Simulation summary

Within PBEsol+D3(BJ), Ga$_{2}$AlP$_{3}$ (P3m1) (under biaxial strain of -1% in the (0001) plane) is found to have an E(ε) − E(0) of 2.605 meV per atom and a mean in-plane stress σ$_{∥}$ (positive = tensile) of -2.048 GPa.
Ca3SeC3 (P-6m2) (-1% biaxial strain in the (0001) plane) was studied in PBEsol, where its E(ε) − E(0) equals 2.174 meV per atom and its mean in-plane stress σ$_{∥}$ (positive = tensile) equals -1.784 GPa.
B2 PdAl (Pm-3m) (-1.2% biaxial strain in the (001) plane) was studied in EAM (force field), where its E(ε) − E(0) equals -2.430 meV per atom and its mean in-plane stress σ$_{∥}$ (positive = tensile) equals 1.778 GPa.
Within r²SCAN, In$_{3}$Al$_{3}$Sb$_{2}$As$_{4}$ (P3m1) (under biaxial strain of -2% in the (11$\bar{2}$0) plane) is found to have an E(ε) − E(0) of 8.552 meV per atom and a mean in-plane stress σ$_{∥}$ (positive = tensile) of -2.494 GPa.
Within rigid-ion Morse (force field), rutile SnO$_{2}$ (under biaxial strain of -1% in the (100) plane) is found to have an E(ε) − E(0) of 2.460 meV per atom and a mean in-plane stress σ$_{∥}$ (positive = tensile) of -3.322 GPa.
Within LDA, Na2TlInBr4 (P2/m) (+1.5% uniaxial strain along [100]) is found to have an E(ε) − E(0) of 0.313 meV per atom and a uniaxial stress (+ tensile, − compressive) of 0.237 GPa.
KNaPb2Br6 (R3) (+0.8% uniaxial strain along [1-100]) was studied in BEEF-vdW, where its E(ε) − E(0) equals 0.085 meV per atom and its uniaxial stress (+ tensile, − compressive) equals 0.112 GPa.
Si$_{5}$C$_{3}$ (I$\bar{4}$2m) (uniaxial ε_[001] = +3%, ε$_{⊥}$ = 0) was studied in r²SCAN, where its E(ε) − E(0) equals 10.32 meV per atom and its uniaxial stress (+ tensile, − compressive) equals 8.855 GPa.
Within MACE-MPA-0 (machine-learned potential), Ru$_{2}$Ga$_{3}$ (I4/mmm) ([100] axis strained uniaxially by +1.5%) is found to have an E(ε) − E(0) of 1.749 meV per atom and a uniaxial stress (+ tensile, − compressive) of 2.566 GPa.
Within PET-OMat-S (machine-learned potential), MgCeSn (I4/mmm) (+3% biaxial strain in the (100) plane, other dimensions held) is found to have an E(ε) − E(0) of 15.86 meV per atom and a mean in-plane stress σ$_{∥}$ (positive = tensile) of 2.829 GPa.
HfAg$_{5}$ (P4/mmm) (under biaxial strain of -1% in the (001) plane) was studied in MACE-MPA-0 (machine-learned potential), where its E(ε) − E(0) equals 0.268 meV per atom and its mean in-plane stress σ$_{∥}$ (positive = tensile) equals -0.257 GPa.
Within PET-OMAD-S (machine-learned potential), B2 NiAl (applied [001]–[110] shear of +4.5%) is found to have an E(ε) − E(0) of 8.386 meV per atom and a σ$_{shear}$ of 5.123 GPa.
Within rVV10, In$_{4}$SeS$_{3}$ (Cm) (under biaxial strain of -0.5% in the (100) plane) is found to have an E(ε) − E(0) of 0.349 meV per atom and a mean in-plane stress σ$_{∥}$ (positive = tensile) of -0.396 GPa.
Cd$_{5}$ZnSeS$_{3}$Te$_{2}$ (Cm) (under biaxial strain of -2% in the (010) plane) was studied in Stillinger-Weber (force field), where its E(ε) − E(0) equals 7.628 meV per atom and its mean in-plane stress σ$_{∥}$ (positive = tensile) equals -2.271 GPa.
Within N12, KInO$_{2}$ (P6$_{3}$/mmc) (under biaxial strain of +1% in the (11$\bar{2}$0) plane) is found to have an E(ε) − E(0) of 1.568 meV per atom and a mean in-plane stress σ$_{∥}$ (positive = tensile) of 1.800 GPa.
SnO (Pmn2$_{1}$) (applied [100]–[001] shear of +1.2%) was studied in rev-vdW-DF2 (remark: doubtful: it relaxed to a cell whose proportions differ from the given one's by over 8%), where its E(ε) − E(0) equals 0.167 meV per atom and its σ$_{shear}$ equals 0.230 GPa.
Within r²SCAN, ZnCd3SSe2Te (Cm) (+1% uniaxial strain along [010]) is found to have an E(ε) − E(0) of 0.422 meV per atom and a uniaxial stress (+ tensile, − compressive) of 0.484 GPa.
Within Stillinger-Weber (force field), Cd$_{3}$Zn$_{3}$S$_{2}$Te$_{4}$ (Cm) (under biaxial strain of +0.5% in the (001) plane) is found to have an E(ε) − E(0) of 0.474 meV per atom and a mean in-plane stress σ$_{∥}$ (positive = tensile) of 0.546 GPa.
Within GFN1-xTB (tight binding), SiSn (R$\bar{3}$m) (uniaxial ε_[0001] = +1%, ε$_{⊥}$ = 0) is found to have an E(ε) − E(0) of 0.892 meV per atom and a uniaxial stress (+ tensile, − compressive) of 1.063 GPa.
Within r²SCAN+D3(BJ)-ATM, PdF$_{4}$ (Fdd2) (biaxially strained by +2.4% in the (001) plane, cell otherwise fixed) is found to have an E(ε) − E(0) of 6.031 meV per atom and a mean in-plane stress σ$_{∥}$ (positive = tensile) of 3.098 GPa.
Within rVV10, chalcopyrite CuBSe2 (I-42d) (+0.5% biaxial strain in the (001) plane) is found to have an E(ε) − E(0) of 0.319 meV per atom and a mean in-plane stress σ$_{∥}$ (positive = tensile) of 0.595 GPa.
Within r²SCAN+D3(BJ), Mg2Zn3SSe4 (R3m) (+1.6% biaxial strain in the (10-10) plane) is found to have an E(ε) − E(0) of 3.829 meV per atom and a mean in-plane stress σ$_{∥}$ (positive = tensile) of 1.647 GPa.
w-BN (P6$_{3}$mc) ([11$\bar{2}$0] axis strained uniaxially by -2.4%) was studied in GFN1-xTB (tight binding), where its E(ε) − E(0) equals 9.676 meV per atom and its uniaxial stress (+ tensile, − compressive) equals -22.25 GPa.
LaAg$_{2}$Al$_{2}$ (I4/mmm) (biaxially strained by +1.5% in the (110) plane, cell otherwise fixed) was studied in PET-MAD-S 1.6 (machine-learned potential) (remark: doubtful: it relaxed to a cell whose proportions differ from the given one's by over 8%), where its E(ε) − E(0) equals 4.860 meV per atom and its mean in-plane stress σ$_{∥}$ (positive = tensile) equals 2.397 GPa.
Sc$_{2}$CH$_{2}$ (P$\bar{3}$m1) (under biaxial strain of -0.5% in the (0001) plane) was studied in PET-OMat-S (machine-learned potential), where its E(ε) − E(0) equals 0.441 meV per atom and its mean in-plane stress σ$_{∥}$ (positive = tensile) equals -1.319 GPa.
Within PBEsol+D3, CdMg$_{4}$S$_{4}$Se (I$\bar{4}$m2) (under biaxial strain of -1.5% in the (110) plane) is found to have an E(ε) − E(0) of 1.562 meV per atom and a mean in-plane stress σ$_{∥}$ (positive = tensile) of -0.743 GPa.
wurtzite CdS (under biaxial strain of +1.5% in the (0001) plane) was studied in Stillinger-Weber (force field), where its E(ε) − E(0) equals 4.711 meV per atom and its mean in-plane stress σ$_{∥}$ (positive = tensile) equals 1.984 GPa.
Cs3PS3 (R3m) (-0.75% uniaxial strain along [1-100]) was studied in r²SCAN, where its E(ε) − E(0) equals 0.089 meV per atom and its uniaxial stress (+ tensile, − compressive) equals -0.115 GPa.
AgBi$_{3}$S$_{6}$ (P$\bar{1}$) (uniaxial ε_[010] = +1.6%, ε$_{⊥}$ = 0) was studied in PET-OMat-S (machine-learned potential), where its E(ε) − E(0) equals 1.927 meV per atom and its uniaxial stress (+ tensile, − compressive) equals 1.510 GPa.
KCuO (I4/mmm) (under biaxial strain of +3% in the (001) plane) was studied in PBEsol, where its E(ε) − E(0) equals 7.812 meV per atom and its mean in-plane stress σ$_{∥}$ (positive = tensile) equals 2.003 GPa.
Within MACE-MPA-0 (machine-learned potential), Li$_{5}$AgCu$_{4}$ (Cmmm) ([100] axis strained uniaxially by -1.5%) is found to have an E(ε) − E(0) of 0.368 meV per atom and a uniaxial stress (+ tensile, − compressive) of -0.537 GPa.
ZnGa$_{2}$SiAs$_{4}$ (I$\bar{4}$2m) (biaxially strained by +2% in the (100) plane, cell otherwise fixed) was studied in PET-OMAD-S (machine-learned potential), where its E(ε) − E(0) equals 8.076 meV per atom and its mean in-plane stress σ$_{∥}$ (positive = tensile) equals 2.806 GPa.